Calculated properties

Hg₃AsSe₄Br [P6₃mc] was studied in r2SCAN+rVV10, where its B/G ratio equals 2.09, its vl equals 2.65 km/s, its speed of sound (transverse waves) equals 1.43 km/s, its average elastic wave velocity vm equals 1.60 km/s, its Debye temperature equals 158 K and its κ_min equals 0.34 W/mK.
Ag2HgSiS4 [Pmn21] was studied in r²SCAN, where its B/G ratio equals 3.86, its vl equals 3.91 km/s, its speed of sound (transverse waves) equals 1.72 km/s, its average elastic wave velocity vm equals 1.94 km/s, its Debye temperature equals 205 K and its κ_min equals 0.51 W/mK.
Within r²SCAN, Al₂Rh₃V [P4/mmm] (remark: metallic, and in good metals electrons carry most of the heat) is found to have a B/G ratio of 1.93, a vl of 6.51 km/s, a speed of sound (transverse waves) of 3.61 km/s, an average elastic wave velocity vm of 4.02 km/s, a Debye temperature of 504 K and a κ_min of 1.4 W/mK.
Within r²SCAN, RhDy₂Si₃ [P6₃/mmc] (remark: metallic, and in good metals electrons carry most of the heat) is found to have a B/G ratio of 1.48, a vl of 5.39 km/s, a speed of sound (transverse waves) of 3.22 km/s, an average elastic wave velocity vm of 3.56 km/s, a Debye temperature of 398 K and a κ_min of 0.93 W/mK.
Within r²SCAN, Hf₂MgP₃ [P3̄m1] (remark: metallic, and in good metals electrons carry most of the heat) is found to have a B/G ratio of 1.56, a vl of 5.39 km/s, a speed of sound (transverse waves) of 3.17 km/s, an average elastic wave velocity vm of 3.51 km/s, a Debye temperature of 396 K and a κ_min of 0.94 W/mK.
Within r²SCAN, Au₄AgMg₅ [P4/mmm] (remark: metallic, and in good metals electrons carry most of the heat) is found to have a B/G ratio of 2.61, a vl of 3.71 km/s, a speed of sound (transverse waves) of 1.87 km/s, an average elastic wave velocity vm of 2.09 km/s, a Debye temperature of 240 K and a κ_min of 0.61 W/mK.
TiNi6Al [P4/mmm] was studied in r²SCAN (remark: metallic, and in good metals electrons carry most of the heat), where its B/G ratio equals 2.08, its vl equals 6.57 km/s, its speed of sound (transverse waves) equals 3.56 km/s, its average elastic wave velocity vm equals 3.97 km/s, its Debye temperature equals 529 K and its κ_min equals 1.5 W/mK.
Within r²SCAN, CuPdAsO [P4/nmm] (remark: metallic, and in good metals electrons carry most of the heat) is found to have a B/G ratio of 4.26, a vl of 3.95 km/s, a speed of sound (transverse waves) of 1.67 km/s, an average elastic wave velocity vm of 1.89 km/s, a Debye temperature of 220 K and a κ_min of 0.62 W/mK.
RuCa₆Sr₂ [Fm3̄m] was studied in r²SCAN (remark: metallic, and in good metals electrons carry most of the heat), where its B/G ratio equals 2.18, its vl equals 3.36 km/s, its speed of sound (transverse waves) equals 1.79 km/s, its average elastic wave velocity vm equals 2.00 km/s, its Debye temperature equals 172 K and its κ_min equals 0.32 W/mK.
Within r²SCAN, ZnHfGe₂ [P4/nmm] (remark: metallic, and in good metals electrons carry most of the heat) is found to have a B/G ratio of 1.66, a vl of 4.65 km/s, a speed of sound (transverse waves) of 2.69 km/s, an average elastic wave velocity vm of 2.99 km/s, a Debye temperature of 346 K and a κ_min of 0.85 W/mK.
ZnCu₄Ni₄ [I4/mmm] was studied in r²SCAN (remark: metallic, and in good metals electrons carry most of the heat), where its B/G ratio equals 2.44, its vl equals 5.54 km/s, its speed of sound (transverse waves) equals 2.85 km/s, its average elastic wave velocity vm equals 3.19 km/s, its Debye temperature equals 426 K and its κ_min equals 1.3 W/mK.
MnPd4Ag3 [I4/mmm] was studied in r²SCAN (remark: metallic, and in good metals electrons carry most of the heat), where its B/G ratio equals 3.41, its vl equals 4.25 km/s, its speed of sound (transverse waves) equals 1.95 km/s, its average elastic wave velocity vm equals 2.20 km/s, its Debye temperature equals 261 K and its κ_min equals 0.72 W/mK.
Within r²SCAN, RhNi₃Hf₄ [Pmm2] (remark: metallic, and in good metals electrons carry most of the heat) is found to have a B/G ratio of 5.02, a vl of 4.09 km/s, a speed of sound (transverse waves) of 1.62 km/s, an average elastic wave velocity vm of 1.84 km/s, a Debye temperature of 215 K and a κ_min of 0.63 W/mK.
CuAgF₃ [P1̄] was studied in r²SCAN, where its B/G ratio equals 3.82, its vl equals 4.05 km/s, its speed of sound (transverse waves) equals 1.79 km/s, its average elastic wave velocity vm equals 2.02 km/s, its Debye temperature equals 259 K and its κ_min equals 0.79 W/mK.
In₂PbS₄ [Pnma] was studied in r²SCAN, where its B/G ratio equals 2.24, its vl equals 4.13 km/s, its speed of sound (transverse waves) equals 2.19 km/s, its average elastic wave velocity vm equals 2.44 km/s, its Debye temperature equals 257 K and its κ_min equals 0.59 W/mK.
InNaK₂P₂ [Ibam] was studied in r2SCAN+rVV10, where its B/G ratio equals 1.73, its vl equals 4.17 km/s, its speed of sound (transverse waves) equals 2.38 km/s, its average elastic wave velocity vm equals 2.65 km/s, its Debye temperature equals 263 K and its κ_min equals 0.55 W/mK.